[r2SCAN meta-GGA] MgNi₃Si₂ (space group P6/mmm): hydrostatic bulk modulus = 155 GPa